First-principles data

compound	space group	system	method	remark	result
hexagonal gallium nitride	-	complex formed by an aluminum dopant on a gallium site and a gallium monovacancy, charge 0, spin 3/2, about Cs symmetry, nucleus: Ga with 4 N at 1.92 to 1.96 Å, 1.92 Å from the atom with the most spin, mean of 2 alike, the higher in isotropic coupling's size of 2 such	r²SCAN on HSE06 geometries	-	quadrupole coupling eQVzz/h of ⁶⁹Ga 8.31 MHz; net spin on the atom (in its Voronoi cell) -0.005 electrons
zinc-blende GaAs	F-43m	Si on Ga's site, charge +1, Td symmetry	RPBE at r²SCAN's lattice	-	mean distance from Si to 4 As neighbours (for the defect's Si, 64-site cell, one k-point) 2.393 Å
gaseous Ge(SH)3	-	name: tris(sulfanyl)germanium	B2GP-PLYP-D3(BJ)//ωB97X-D3(BJ)	not checked against measurements	vertical ionization energy 7.93 eV; adiabatic ionization energy 6.96 eV; vertical electron affinity 1.98 eV; adiabatic electron affinity 2.79 eV; anion vertical detachment energy 3.51 eV
am-HfO2 with a surface OH concentration of 6.7 per nm²	-	surface Hf atom (bonded to 6 O, and to P of the adsorbate; 3.3 Å below the adsorbate-free surface's top heavy atom) beside intact adsorbed PH3, adsorbate coverage of 0.84 per nm²	HSE06 ΔSCF on r²SCAN+rVV10 geometries	its lab check passed, but had no case like this; one small patch, and a learned potential made the glass; less sure for a transition metal in a compound	core-level Hf 4f7/2 binding-energy shift (relative to the substrate's own line) 0.24 eV
the aqueous oxidation of the Si-Si bond of SiH2(OH)-SiH2CH3 (a cluster model of carbon-doped silicon) by peracetic acid	-	3 further explicit waters, etchant at 1 mol/L, multistep oxidation	r²SCAN-D4/SMD//B3LYP-D4	this method missed its lab check	Gibbs energy of the reactant complex relative to the separated reactants (25 °C) 16.2 kJ/mol; Gibbs energy of the first intermediate relative to the separated reactants (adduct, 25 °C) 61.1 kJ/mol; Gibbs energy of the second intermediate relative to the separated reactants (adduct, 25 °C) 34.3 kJ/mol; Gibbs energy of the third transition state relative to the separated reactants (2 Si-O bonds form, Si-Si breaks and O-O breaks, 25 °C) 35.2 kJ/mol; Gibbs energy of the product complex relative to the separated reactants (25 °C) -521.8 kJ/mol
cubic rhodium	Fm-3m, cubic	unsupported (111) film with a thickness of 1.76 nm, made, slab of 8 atomic layers, ordered H adlayer (8 atoms/nm²) on the top surface, 300 K, transport along [1-21]	RPBE on rescaled r²SCAN geometries	not checked against measurements; functionals differ widely on its moments; for the clean film: the relaxation wasn't fully converged	ratio to the clean film's ballistic conductance (along the same crystal direction) 0.974
the reactant complex of the gas-phase reaction Si(CH3)3(OCH3) + SiF(OSiH3)3 → SiF(CH3)3 + Si(OCH3)(OSiH3)3	-	singlet; second reactant: a molecular model of a fluoride; surface modeled: silica	ωB97X-D3(BJ)	-	Si-O distance (bond that the reaction breaks) 1.67 Å; Si-O Mayer bond order (bond that the reaction breaks) 1.02; Si-F distance (bond that the reaction breaks) 1.59 Å; Si-F Mayer bond order (bond that the reaction breaks) 1.13; Si-F distance (bond that the reaction forms) 3.47 Å; Si-F Mayer bond order (bond that the reaction forms) 0.00
α-Al2O3	R-3c	vacancy of O next to interstitial H, charge -1, C1 symmetry, local vibrational mode: the 3rd highest of 3	RPBE at r²SCAN's lattice	-	harmonic wavenumber 969 cm-1
clean W(110) vs. a-Si3N4 bearing 4.3 NH2/nm² and 4.3 NH/nm²	-	initial uptake of Mo(C6H6)2 after the inhibitor bis(dimethylamino)dimethylsilane (100 Pa; a layer with a one-molecule gap in each cell wherever it stays), under 10 Pa of precursor	transition-state theory on optB88-vdW//r²SCAN+rVV10 (no better than guessing on published processes)	r2SCAN+rVV10 missed its lab check on sticking probabilities; first steps on ideal surfaces, not a film's selectivity; one patch of a glass that a learned potential made; the limits are for a further step that takes 1 s or no time; the slab has a lower form; this approach missed its lab check on selectivity; uptake on Si3N4 may be too low; uptake on W(110) may be too high	lower limit of log10 of the uptake rate on W(110) over that on Si3N4 (150 °C) 15.0; lower limit of log10 of the uptake rate on W(110) over that on Si3N4 (250 °C) 13.1; lower limit of log10 of the uptake rate on W(110) over that on Si3N4 (350 °C) 11.8; upper limit of log10 of the uptake rate on W(110) over that on Si3N4 (150 °C) 17.5; upper limit of log10 of the uptake rate on W(110) over that on Si3N4 (250 °C) 15.0; upper limit of log10 of the uptake rate on W(110) over that on Si3N4 (350 °C) 13.3
gaseous C4H3N2 (SMILES [c]1cnccn1)	-	-	ωB97M-V//ωB97X-D3(BJ)	not checked against measurements	adiabatic electron affinity 1.26 eV
reaction Al(CH3CH(CH2)CH3)* → Al* + CH3CH(CH2)CH3* on Al3Ti(110)	-	-	non-spin-polarized r²SCAN+rVV10//rev-vdW-DF2	the same calculation in rev-vdW-DF2 missed its lab check; these minima needn't be the lowest	forward barrier from the local minimum just before the transition state 1.175 eV; reverse barrier from the local minimum just after the transition state 0.668 eV
YCuAl	P-62m	r2SCAN structure	r2SCAN meta-GGA	-	ballistic conductance per area (across the (0001) plane) 0.530 ×10¹⁵ S/m²; ballistic conductance per area (across the (10-10) plane) 0.452 ×10¹⁵ S/m²; ballistic conductance per area (across the (11-20) plane) 0.453 ×10¹⁵ S/m²; ballistic conductance per area (across the (10-11) plane) 0.566 ×10¹⁵ S/m²